crystal  space group  system  theory  result
(101) tetragonal LaCo₂As₂ surface  I4/mmm  7.5-Å-thick slab  GGA-PBEsol  E_surf 1.2 J/m2
orthorhombic Ti₂W₁₀AlCu₃  Fmm2  -  GGA-PBEsol  volume 15 Å3/atom